DFT results

cubic SrTiO3 (Pm-3m) with H at 2.08% of the O positions and a dopant density of 1.0 × 10²¹ /cm³, periodic array of neutral dopants, at the undoped r2SCAN lattice, no spin-orbit coupling / TASK on r2SCAN geometries (remark: not checked against measurements) / free-electron-to-donor ratio n/N_D 1